Calculated properties

With DFT-PBEsol, we obtain for Sr2CaSe3 [Cmcm] (remark: doubtful) a me* of 0.50 m_e.

With DFT-PBEsol, we obtain for rhombohedral MgCrO3 [R-3] a net magnetic moment μ of 0.40 μ_B/atom.